Within r2SCAN+rVV10, In2SnBi (space group P4/mmm) is found to have a width of hyperbolic range of 0.00 eV and a mean interband ε2 from 800 to 2500 nm of 46.